Within rev-vdW-DF2, the reaction chd* → cyclo[CH2CHCHCHCHCH]* + H* on Ir(111) precovered with 1.9 (MeCp) per nm² (1.61 nm² cell, chd: 1,3-cyclohexadiene) is found to have a d(C–H) at the transition state for the bond being cleaved of 1.50 Å, a magnitude of the TS imaginary frequency with the slab atoms held fixed of 708 cm^-1, a net Bader charge on the adsorbate in the activated complex of -0.23 e and a zero-point energy contribution to the forward activation barrier of -0.12 eV.